Calculated properties

Crystal & Case & Theory & Remark & Result \\
\hline
rutile titania & K atom occupying a Ti lattice site & HSE & - & maximum stable charge state, q$_{max}$ 1 e; lowest charge state that is stable -3 e \\
bare Pt(111) surface & one impact of a neutral 6.8 eV Xe atom, incident axis tilted 30° from the surface normal, two top-layer Pt atoms 1.18 and 1.58 Å off axis, slab T = 0 K, depth from the top host atom (+ below, − above) & r²SCAN molecular dynamics & one trajectory, not a mean & nearest-neighbor distance of the projectile at t = 1.3 fs 4.46 angstrom; nearest-neighbor distance of the projectile at t = 24 fs 3.83 angstrom; nearest-neighbor distance of the projectile at t = 44.4 fs 3.22 angstrom; nearest-neighbor distance of the projectile at t = 65.1 fs 2.63 angstrom; nearest-neighbor distance of the projectile at t = 88.1 fs 2.16 angstrom; nearest-neighbor distance of the projectile at t = 93.9 fs 2.13 angstrom \\
a-InGaZnO$_{4}$ at a low density of 4.75 g/cm³ & Ga atom (bonded to 4 O; 3.97 Å from the defect) at an O vacancy (charge 0; the missing O was bonded to 2 Ga and 1 Zn; nearest metals Ga at 2.1 Å, Ga at 2.4 Å, Zn at 2.6 Å, In at 3.6 Å and In at 3.6 Å) & r²SCAN & such values missed their lab check; a learned potential made the glass & ⁷¹Ga quadrupole coupling constant (C_Q) 26.0 MHz; asymmetry η$_{Q}$ of the quadrupole coupling tensor 0.70 \\
hydroxylated monoclinic HfO$_{2}$($\bar{1}$11) surface (2.3 terminal OH/nm², 2.3 bridging OH/nm²) & surface O atom (bonded to 3 Hf; 1.2 Å below the surface's top heavy atom; one of 3 alike) & r²SCAN+rVV10 & - & minimum O–Hf bond length 2.08 angstrom; length of the longest oxygen–hafnium bond 2.23 angstrom \\